First-principles data

At the N12-SX level, a neutral vacancy on the N sublattice (VN) (next to 4 Ga) in InGa₂N₂As [P3m1] (supercell of 48 atoms) shows a theoretical gap between filled and empty levels of 0.000 eV. According to HSE06, a Sb atom occupying a Sn lattice site (SbSn) in PbSnS₂ [P1̄] (1-in-8 replacement) has a theoretical gap between filled and empty levels of 0.000 eV. According to HSE06, In₇PAs₄Sb₂ [P1] has a theoretical gap between filled and empty levels of 0.100 eV. At the PBEsol level, In₆Ga₆PN₉As₂ [P3m1] (intermediate defect pair) shows a theoretical gap between filled and empty levels of 0.000 eV. According to PBE0, an Ag atom occupying a Cu lattice site (AgCu) in copper(II) tantalate [Imm2] (1-in-4 replacement) has a theoretical gap between filled and empty levels of 0.858 eV and a largest spin moment on one atom of 0.713 μB. At the HSE06 level, cadmium tin diarsenide [P4̄m2] shows a theoretical gap between filled and empty levels of 0.000 eV. At the mBEEF level, a Se atom occupying an O lattice site (SeO) (5-fold site) in Sr₂NiPoO₆ [C2/m] (1-in-18 replacement) shows a theoretical gap between filled and empty levels of 0.183 eV. At the LDA level, a neutral O vacancy (next to 3 Al) in CdAl2SnO6 [P-3m1] (30-atom cell) shows a theoretical gap between filled and empty levels of 0.000 eV. According to r2SCAN, a Na atom occupying a Nb lattice site (NaNb) in fergusonite lutetium orthoniobate [C2/c] (1-in-4 replacement) has a theoretical gap between filled and empty levels of 1.128 eV. At the HSE06 level, a neutral vacancy on the Ge sublattice (VGe) (site 3 of 9) in Sn₄Ge₉Si₃ [P1] (supercell of 32 atoms) shows a theoretical gap between filled and empty levels of 0.000 eV. According to r2SCAN, a neutral Zr vacancy (site 2 of 4) in CaPb3Zr4O12 [P1] (40-atom cell) has a theoretical gap between filled and empty levels of 1.373 eV. At the HSE06 level, In4NP2As [P1] shows a theoretical gap between filled and empty levels of 0.040 eV. At the DD-RSH-CAM level, a Mg atom occupying a P lattice site (MgP) (site 2 of 5) in beryllium diphosphide [C2/c] (1-in-32 replacement) (remark: doubtful: the run may have ended in a false, metastable or unconverged electronic or spin state) shows a theoretical gap between filled and empty levels of 0.000 eV, a net spin moment of the cell of 0.500 μB and a largest spin moment on one atom of 0.040 μB. According to optPBE-vdW, Sr2CrN3 [P-1] has a theoretical gap between filled and empty levels of 0.731 eV. According to PBEsol, an In atom occupying a Cd lattice site (InCd) (next to 3 S and 1 Te) in Cd₂Zn₄S₃Te₃ [P3m1] (1-in-8 replacement) (remark: doubtful: the moment doesn't fit the electron count, so bands are partly filled on this k-mesh) has a theoretical gap between filled and empty levels of 0.000 eV. According to HSE06, Cu substituting for Mg (site 2 of 2) in Mg6CdZnO8 [Cmmm] (1 in 12) has a theoretical gap between filled and empty levels of 3.010 eV, a net spin moment of the cell of 1 μB and a largest spin moment on one atom of 0.741 μB. At the PBEsol level, LuVNO [P4/mmm] shows a theoretical gap between filled and empty levels of 0.109 eV. According to vdW-DF2, Cd3Zn2Se4Te [R3m] has a theoretical gap between filled and empty levels of 0.000 eV. According to SG4, a neutral vacancy on the P sublattice (VP) (site 3 of 3) in Ga₈NP₇ [R3] (supercell of 32 atoms) has a theoretical gap between filled and empty levels of 0.000 eV. At the r2SCAN+D3(BJ) level, a neutral vacancy on the Nb sublattice (VNb) in Li₅NbO₅ [C2/c] (supercell of 44 atoms) shows a theoretical gap between filled and empty levels of 0.770 eV. At the HSE06 level, Cd12Zn4S4AsSe11 [P3m1] shows a theoretical gap between filled and empty levels of 0.000 eV. According to HSE06, Pb₃SnSe₃Te [Amm2] has a theoretical gap between filled and empty levels of 0.193 eV. According to r2SCAN, a neutral As interstitial (Asᵢ) in In₄GaAs₃Sb₂ [Cm] (supercell of 30 atoms) has a theoretical gap between filled and empty levels of 0.000 eV. According to HSE06, Cu₃AsS₄ [Pmn2₁] has a theoretical gap between filled and empty levels of 1.285 eV.